Formula	Method	Remark	Induced surface stress [N/m]
Ge(111) surface with 2/3 ML CH3 and 1/3 ML H at a strain of −0.5%	PBEsol	counted from the hydrogen-terminated face	0.0496
3C-SiC(111) C face with a mixed CN/P (2:1) termination at a strain of +1%	PBEsol	counted from the hydrogen-terminated face	-5.21
Ge(111) with mixed Br/N/OH termination (1/3 ML each) under +2.5% strain	our DFT code (LDA)	counted from the hydrogen-terminated face	2.80
3C-SiC(111) Si face with a mixed CN/Sb (2:1) termination at a strain of −2.5%	VASP (PBE)	counted from the hydrogen-terminated face	-6.05